Calculated properties

Crystal & Symmetry & Case & Method & Remark & Result \\
\hline
Ge:Hf$_{0.75}$Zr$_{0.25}$O$_2$ in the antipolar Pbca phase, 6.25 cation% Ge & - & relaxed lattice parameters and positions (zero stress), one Hf$_{23}$Zr$_7$Ge$_2$O$_{64}$ SQS, no configurational averaging & HSE06 on r2SCAN+rVV10 geometries & not checked against measurements & theoretical band-gap energy (counting any defect levels) 5.20 eV \\
bare wurtzite ZnO(10-10) & - & ordered monolayer of the carboxylic acid C13H26O2 (R-COOH → RCOO* + H*, R = dodecyl, H* on a surface anion), 2.98 molecules per nm², 1 per cell & BEEF-vdW on rev-vdW-DF2 geometries & not checked against measurements & per-molecule reaction energy ΔE$_r$ (from the uncoated surface and gaseous reactant, ΔE$_r$ < 0 favorable) -2.94 eV \\
amorphous InGaZnO$_4$ generated with a cooling rate of 3 K/ps & - & In atom (bonded to 5 O; to 6 O without the defect; 2.00 Å from the defect) at an O vacancy (charge +2; the missing O was bonded to 2 In and 1 Ga; nearest metals In at 2.0 Å, Ga at 2.1 Å, Ga at 2.5 Å, In at 2.7 Å and Ga at 3.3 Å) & HSE06 on r2SCAN geometries & such values missed their lab check, which had only other elements; a learned potential made the glass & quadrupole coupling constant C_Q of ¹¹⁵In 342 MHz \\
Si monovacancy in the vicinity of the Si$_{0.75}$Ge$_{0.25}$(110)/SiO$_2$ interface with Si$_{0.75}$Ge$_{0.25}$ biaxially strained to the Si lattice parameter & - & 8.7 Å deep in Si$_{0.75}$Ge$_{0.25}$ from interface 1, site coordinated by 3 Ge and 1 Si & HISS & one site in one model; not converged with the cell's size; the same calculation in HSE06 missed its lab check & effective correlation energy U_eff at charge state +1 0.24 eV; effective correlation energy U_eff at charge state 0 0.73 eV \\
the gas-phase silylation ZnCl2 + Si2Cl6 → Zn(SiCl3)Cl + SiCl4 & - & - & PBE0-D3(BJ)//ωB97X-D3(BJ) & not checked against measurements & activation enthalpy at 298 K relative to the separated reactants on the singlet surface 138.9 kJ mol⁻¹ \\
clean InP(110) surface & - & N atom (bonded to 2 C and Hf; one of 2 alike) of intact adsorbed HfCp(NMe2)3, adsorbed at an areal density of 0.68/nm² & r2SCAN+rVV10 & - & bonded N–C distance 1.45 Å; bonded N–Hf distance 2.04 Å; height above the topmost non-hydrogen atom of the adsorbate-free surface 4.9 Å \\
MoP & P-6m2 & freestanding (0001) thin film (t = 3.02 nm), 19 atomic planes, Mo termination on each side, ordered O adsorption on the top surface at 5.5 atoms nm⁻², [1-100] transport at 300 K & RPBE on rescaled r2SCAN geometries & not checked against measurements & conductance per unit width in the ballistic limit 21.8 G₀/nm; ballistic conductance per unit area 0.556 ×10¹⁵ S/m²; bulk-normalized ballistic conductance per area 0.931; conductivity relative to bulk at the same constant relaxation time 0.661; G$_{bal}$/G$_{bal}$,clean along the same crystal direction 0.923 \\
Si2N2O & Cmc21 & Al on Si's site next to P on Si's site, charge +1, spin 1/2, about C1 symmetry, nucleus: Al with 1 O at 1.74 Å and 3 N at 1.79 to 1.92 Å, part of the defect, 1.92 Å from the atom with the most spin & PBEsol on HSE06 geometries & the isotropic part lacks core polarization & a$_{iso}$(²⁷Al) -15.3 MHz; axial part b of the aluminum-27 hyperfine interaction (A∥ = A$_{iso}$ + 2b) 0.38 MHz \\